Calculated properties

At the r2SCAN+rVV10 level, the reaction Y-O-H* + AlMe3 → Y-O-AlMe2* + CH4 (next cycle's ligand exchange; following O-H* + YCp3 → O-Y(C5H5)2* + CpH and then O-Y(C5H5)2* + H2O → O-Y(C5H5)(OH)* + CpH and then O-Y(C5H5)(OH)* + H2O → O-Y(OH)2* + CpH; the grafted Y is bonded to three O and one OH of the surface) on SiO2(101) (α-cristobalite, 4.9 single silanols/nm²) (cell area 1.63 nm²) (remark: a surface group had already gained or lost an atom, unlike in the equation; the starting fragment isn't quite the equation's; charges from the smooth valence density) shows a Bader charge on the reacting O atom in the transition state of -1.46 e, a Bader charge on the reacting H atom in the transition state of 0.43 e, a Bader charge on the reacting Al atom in the transition state of 2.34 e and a Bader charge on the reacting C atom in the transition state of -0.57 e. At the r2SCAN+rVV10 level, the reaction AlMe2* → AlMe* + Me* (further dissociation; following AlMe3 → AlMe2* + Me*; the grafted Al is bonded to three O of the surface) on uncovered (0001) face of alpha-phase Al2O3 (1.37 nm² supercell) shows a Bader charge of the reacting O atom at the transition state of -1.71 e, a Bader charge of the reacting Al atom at the transition state of 2.50 e and a Bader charge of the reacting C atom at the transition state of -0.79 e.